hexagonal Ti9W4Co (P63/mmc, no. 194) by DFT (r2SCAN) => volume-normalised absorption cross-section of a small spherical particle in water over 400–700 nm 12 μm²/μm³, volume-normalised absorption cross-section of a small spherical particle in water over 700–1350 nm 3.9 μm²/μm³
tetragonal Sr4Bi2Sb (I-42d, no. 122) by r²SCAN+rVV10 => volume-normalised absorption cross-section of a small spherical particle in water over 400–700 nm 8.3 μm²/μm³, volume-normalised absorption cross-section of a small spherical particle in water over 700–1350 nm 9.0 μm²/μm³
tetragonal Pd8As (I4/mmm, no. 139) by DFT (r2SCAN) => volume-normalised absorption cross-section of a small spherical particle in water over 400–700 nm 16 μm²/μm³, volume-normalised absorption cross-section of a small spherical particle in water over 700–1350 nm 2.9 μm²/μm³
monoclinic Hf6GeAs3P2 (C2/m, no. 12) by DFT (r2SCAN) => volume-normalised absorption cross-section of a small spherical particle in water over 400–700 nm 15 μm²/μm³, volume-normalised absorption cross-section of a small spherical particle in water over 700–1350 nm 7.2 μm²/μm³